DFT results

At the r2SCAN+U+rVV10 level, CrV16O41 (space group Pmm2) shows a calculated band gap of 0.15 eV. According to r2SCAN+rVV10, In2SiTe (space group I-42d) has a valence-band hole effective mass within the ab plane of 0.35 m0 and a hole effective mass along c of 0.45 m0. At the r2SCAN+rVV10 shifted to the HSE06 gap level, RbTl2ErBr6 (space group R3) shows a zero-frequency electronic refractive index of 1.88, a high-frequency dielectric constant of 3.54, a n at 589 nm of 1.94, a long-wavelength birefringence of 0.039, a double refraction for 589 nm light of 0.046 and an Abbe number (νd) of 22. According to r2SCAN shifted to the HSE06 gap, Cd3Cs2F8 (space group C2/m) has an E_onset (direct absorption, α = 1/μm) of 6.58 eV, a calculated absorption edge offset above Eg of 0.76 eV, an E_onset (direct absorption, α = 10/μm) of 7.25 eV, an absorption coefficient at 589 nm from direct transitions of 0.00 per μm and an ideal PCE at 0.5 μm absorber thickness (direct transitions only) of 0.0 %. At the DFT-r2SCAN level, Mg2SrZn9 (space group R-3m) shows a bare conduction-electron plasma energy Ep of 4.98 eV, a minimum unscreened ħω_p over polarizations of 4.83 eV, an energy of the lowest plasmon mode of 11.66 eV, a negative of the ratio of the real to the imaginary part of the permittivity at 633 nm of 0.35, an αs (opaque sample) of 27 % and a light transmittance τv of a 10 nm layer of 11 %. At the DFT-r2SCAN level, CaPtSi (space group Pnma) shows an average Bader volume per Ca atom of 12.6 Å3, an average Bader volume per Pt atom of 26.8 Å3 and an average Bader volume per Si atom of 16.5 Å3. At the DFT-r2SCAN level, Fe3Sc2Sn (space group P6_3/mmc) shows a partial DOS of Sc 3d states at EF per eV and Sc atom of 0.20, a partial DOS of Fe 3d states at EF per eV and Fe atom of 0.40, a partial DOS of Sn 5s states at EF per eV and Sn atom of 0.023 and a partial DOS of Sn 5p states at EF per eV and Sn atom of 0.12. According to DFT-r2SCAN, C16H11N4O3Re (space group P-1) has a r2SCAN band gap without spin-orbit coupling of 1.95 eV. According to r2SCAN shifted to the HSE06 gap, Bi2CdO6Pt (space group R3) has a zero-frequency electronic refractive index of 2.54, a high-frequency dielectric constant of 6.45, a n at 589 nm of 2.76, a long-wavelength birefringence of 0.065, a double refraction for 589 nm light of 0.093 and an E_onset (direct absorption, α = 1/μm) of 2.23 eV. According to DFT-r2SCAN, CuLa3Pd3 (space group C2/m) has a density of states at the Fermi level of 0.75 per eV per atom. According to r2SCAN+rVV10, BaBi3Mg (space group Pbcm) has a Mg–Bi nearest-neighbor distance of 2.93 Å, a Bi–Bi nearest-neighbor distance of 3.07 Å and a Ba–Bi nearest-neighbor distance of 3.51 Å. According to DFT-HSE06, C2F4 (space group P2_1/c) has a calculated Eg^dir of 6.63 eV and a calculated Eg (with SOC) of 6.63 eV.